First-principles data

According to r²SCAN+rVV10, the Pt monomer at an A step (square microfacet) on Hf(0001) (remark: this method missed its lab check on barriers; the program warned about an electronic state; the slab's magnetism may be an artefact) has a diffusion barrier for hops on the terrace above the step of 0.415 eV, an Ea for step descent by hopping (initial state at the upper step edge) of 1.366 eV and a downhill exchange barrier at the step, from the upper edge of 0.891 eV.